Computed values

| Compound | Symmetry | Theory | Remark | Total magnetic moment per atom [μ_B/atom] |
|---|---|---|---|---|
| CsO3P | P-421c, no. 114 | r2SCAN | - | 0.00 |
| Ba10Ru6O31 | P31m | r2SCAN | the magnetic order is undecided | 0.13 |
| N4Nb3Ti | Pm-3m, no. 221 | r2SCAN | - | 0.00 |
| O19Ta7Y | Pm, no. 6 | HSE06 | - | 0.00 |
| K4MgP14 | P-1, no. 2 | r2SCAN | - | 0.00 |
| cubic GeTe | Fm-3m, no. 225 | r²SCAN+rVV10 | - | 0.00 |
| Sc2S | P-3m1 | r2SCAN | - | 0.00 |
| AgAuNa2O4 | P2/m, no. 10 | r2SCAN | - | 0.00 |
| ordered W0.5Mo0.5O2 | P2/c, no. 13 | r²SCAN+U | - | 0.00 |
| La2O7Pb2 | Fd-3m, no. 227 | r2SCAN | - | 0.00 |
| Fe2NiPd | P4/mmm | r2SCAN | - | 1.75 |
| IrRe | Pmma, no. 51 | r2SCAN | - | 0.00 |
| Pd2ScSi | Cmcm, no. 63 | r2SCAN | - | 0.00 |
| BeGeLi2S4 | Pna21, no. 33 | r2SCAN | - | 0.00 |
| Co2Si2Y | P4/nmm, no. 129 | r2SCAN | - | 0.00 |
| Be3SnTe4 | Pm, no. 6 | r²SCAN+rVV10 | - | 0.00 |
| Ag6Cd3S3Sb4Se9 | P1, no. 1 | r2SCAN | - | 0.00 |
| FeSe2Zn | R3m, no. 160 | HSEsol | the magnetic order is undecided | 0.00 |
| Sc2Ge5Te9 | P31m | r²SCAN+rVV10 | - | 0.00 |
| La3Pd8Sb4 | Fm-3m, no. 225 | r2SCAN | - | 0.00 |
| GeSc3Se2 | Immm, no. 71 | r2SCAN | - | 0.00 |
| Sr2Re2O9 | P4/nmm | PBEsol | - | 0.00 |
| LiZn2Sb | Fm-3m | r2SCAN | - | 0.00 |
| ordered Zr0.75Ti0.25O2 | P21/c, no. 14 | r²SCAN+rVV10 | - | 0.00 |
| Al3C4LaSi | Cm, no. 8 | HSEsol | - | 0.00 |
| AlGaO5Sn | Cm, no. 8 | r2SCAN | - | 0.00 |
| Fe10HfSb8Ta7 | R3m, no. 160 | r2SCAN | - | 0.18 |
| BNb5Ti2 | Cmcm, no. 63 | r2SCAN | - | 0.00 |
| BaCdO6Ti2 | Fm-3m, no. 225 | HSE06 | - | 0.00 |
| Sr2B6O11 | P2/c | r²SCAN+rVV10 | - | 0.00 |
| Na2Nd2Se3TbTe2 | R3m, no. 160 | r2SCAN | 4f moments left out | 0.00 |
| Al4Pd3Pt | I4/mmm, no. 139 | r2SCAN | - | 0.00 |